DFT results

regular Al-O bond near the interface of Al2O3-covered Ge(001), 0.9 Å into the amorphous Al2O3 from interface 1, the upper (001) face of Ge against Al2O3, total charge 0, reaction: Al-O + H2O → Al-OH + H-O / r2SCAN (remark: one path at one site in one model; an end point may not be fully relaxed; the end is hardly a minimum; not checked against measurements) / energy of the final state relative to the neutral site alone and H2O in the gas 0.15 eV
regular Hf-O bond near the interface of HfO2-covered Ge(001), 1.8 Å into the amorphous HfO2 from interface 1, the upper (001) face of Ge against HfO2, total charge 0, reaction: among the atoms of Hf-O + H2O, a step that breaks Ge-Ge, O-Hf, O-Hf, Hf-O and O-H and forms Ge-O, Hf-O, Hf-O and O-H / RPBE (remark: one path at one site in one model; an end point may not be fully relaxed; not checked against measurements) / energy of the final state relative to the neutral site alone and H2O in the gas -0.50 eV